Calculated properties

[PBEsol, quasi-harmonic to first order] GaGe2Mo5 in I4/mcm: orientationally averaged linear TEC α at T = 300 K (GGA-PBEsol) = 7.5 10⁻⁶/K, DFT-PBEsol average linear TEC in the range 300–1000 K = 8.0 10⁻⁶/K, GGA-PBEsol mean Grüneisen coefficient at 300 K = 1.93, thermal pressure coefficient αK_T at 300 K (PBEsol) = 5.11 MPa/K
[r²SCAN with spin-orbit coupling] tetradymite-type Bi2SeTe2: signed inversion gap at the r2SCAN level (positive if normal, negative if inverted) = -0.37 eV